First-principles data

a free-standing (100) film of 6 cation layers cut from polar orthorhombic (Pca21) Hf0.5Zr0.5O2, polar axis c, Hf and Zr in alternate planes, 1×2 cell, bare, doped with 1 Ti for Hf per 51 Å² cell, dopants in the middle layers by r2SCAN+rVV10 (remark: not checked against measurements; the doped film is only metastable) => mean change on doping in the bond vectors of cation layer 1, counted from the face with the higher vacuum level before doping 0.02 Å, mean change on doping in the bond vectors of cation layer 2, counted from the face with the higher vacuum level before doping 0.04 Å, mean change on doping in the bond vectors of cation layer 3, counted from the face with the higher vacuum level before doping 0.08 Å, mean change on doping in the bond vectors of cation layer 4, counted from the face with the higher vacuum level before doping 0.34 Å, mean change on doping in the bond vectors of cation layer 5, counted from the face with the higher vacuum level before doping 0.32 Å, mean change on doping in the bond vectors of cation layer 6, counted from the face with the higher vacuum level before doping 0.36 Å
free-standing (100) slab of polar orthorhombic (Pca21) Hf0.5Zr0.5O2 with 6 cation layers, polar axis c, Hf and Zr in alternate planes, 1×2 cell, bare, doped with 2 Dy for Hf and 1 O vacancy per 51 Å² cell, dopants in the outermost cation layer at the face with the lower vacuum level before doping by r2SCAN+rVV10 (remark: not checked against measurements; the doped film is only metastable) => mean change on doping in the bond vectors of cation layer 1, counted from the face with the higher vacuum level before doping 0.01 Å, mean change on doping in the bond vectors of cation layer 2, counted from the face with the higher vacuum level before doping 0.01 Å, mean change on doping in the bond vectors of cation layer 3, counted from the face with the higher vacuum level before doping 0.03 Å, mean change on doping in the bond vectors of cation layer 4, counted from the face with the higher vacuum level before doping 0.14 Å, mean change on doping in the bond vectors of cation layer 5, counted from the face with the higher vacuum level before doping 0.39 Å, mean change on doping in the bond vectors of cation layer 6, counted from the face with the higher vacuum level before doping 0.85 Å
a free-standing (111) film of 6 cation layers cut from monoclinic (P21/c) HfO2, bare, doped with 2 Al for Hf and 1 O vacancy per 49 Å² cell, dopants in the second cation layer by r2SCAN+rVV10 (remark: not checked against measurements) => average bond-vector distortion on doping, cation layer 1 counted from the dopant side 0.75 Å, average bond-vector distortion on doping, cation layer 2 counted from the dopant side 0.52 Å, average bond-vector distortion on doping, cation layer 3 counted from the dopant side 0.07 Å, average bond-vector distortion on doping, cation layer 4 counted from the dopant side 0.02 Å, average bond-vector distortion on doping, cation layer 5 counted from the dopant side 0.01 Å, average bond-vector distortion on doping, cation layer 6 counted from the dopant side 0.00 Å
free-standing (110)-cut membrane of rutile-structured TiO2 (P42/mnm) comprising 6 cationic layers, 2×1 cell, bare, doped with 1 Hf for Ti per 38 Å² cell, dopants in the second cation layer by r2SCAN+rVV10 (remark: not checked against measurements) => average bond-vector distortion on doping, cation layer 1 counted from the dopant side 0.03 Å, average bond-vector distortion on doping, cation layer 2 counted from the dopant side 0.07 Å, average bond-vector distortion on doping, cation layer 3 counted from the dopant side 0.02 Å, average bond-vector distortion on doping, cation layer 4 counted from the dopant side 0.01 Å, average bond-vector distortion on doping, cation layer 5 counted from the dopant side 0.00 Å, average bond-vector distortion on doping, cation layer 6 counted from the dopant side 0.00 Å